Calculated properties

CeRu2Ge2 (I4/mmm, tetragonal) by BEEF-vdW → electronic density of states near the Fermi level (within about 0.4 eV) 1.210 states/eV per atom, spin polarisation near the Fermi level 47.85 %, largest on-site spin moment 0.789 Bohr magnetons; vs measured: ordered moment = 1.98 μB (for Ce)
Ca2RhF8(001) slab (C2/m, monoclinic), 12.7 Å thick by vdW-DF2 → magnetization M 0.1 Bohr magnetons per atom
AuAsTe(001) slab (C2/m, monoclinic), 19.7 Å thick by r²SCAN+D3(BJ) (remark: doubtful: it includes the strain energy of another functional's geometry) → surface energy per unit area 0.3 J/m2
YAu2Al2 (I4/mmm, tetragonal) by DFT (PBEsol) → bulk elastic modulus 112 GPa
TiMo6Co (C2/m, monoclinic), Ti_{Mo} (q = 0) defect (next to 2 Co, 10 Mo and 2 Ti), 24-site supercell by r²SCAN+rVV10 → electronic density of states near the Fermi level (within about 0.4 eV) 0.730 states/eV per atom, spin polarisation near the Fermi level 10.90 %, net magnetic moment of the simulation cell (spin only) 6.337 Bohr magnetons, largest on-site spin moment 1.869 Bohr magnetons
CaFAt (P4/nmm), sheet, 2 layers by r²SCAN+D4 → IP 6.0 eV
ZrVGe(001) slab (I4/mmm, tetragonal), 7.2 Å thick by PET-MAD-S 1.6 (machine-learned potential) → surface energy per unit area 1.7 J/m2
Pt7Ni2, (11-20) thin film, film thickness ~7 Å, {211}-oriented with respect to the parent cubic axes, Ir in place of the outermost Pt by hybrid DFT (HSE06) → electronic density of states near the Fermi level (within about 0.2 eV) 0.472 states/eV per atom, spin polarisation near the Fermi level 3.82 %, largest on-site spin moment 1.445 Bohr magnetons